DFT results

Compound & Case & Theory & Remark & (+1/0) charge transition level above the VBM of amorphous Hf$_{0.5}$Zr$_{0.5}$O$_2$ [eV] & Trap level (+1/0) below E$_C$ of a-Hf$_{0.5}$Zr$_{0.5}$O$_2$ [eV] & (+1/0) charge transition level above the VBM of amorphous SiO$_2$ [eV] & Trap level (+1/0) below E$_C$ of a-SiO$_2$ [eV] \\
\hline
interstitial O near the interface of amorphous Hf0.5Zr0.5O2 on amorphous SiO2 & 1.2 Å into the amorphous Hf0.5Zr0.5O2 from interface 1, bonded to 3 Zr at charge +1, bonded to 3 Zr at charge -2 & HSE06 & one site in one model; the glass itself may hold the carrier; includes a wider rearrangement of the stack; the defect moves or rebonds away from this site; not converged with the cell's size; this method missed its lab check & 0.09 & 5.22 & 0.85 & 6.62 \\